formula; space group; method; result
RuTiSr4O8; #65; r2SCAN-L; magnetic moment 0.1 μB/atom
NiRu3Ge4; #6; r²SCAN; atomic volume 14 Å³ per atom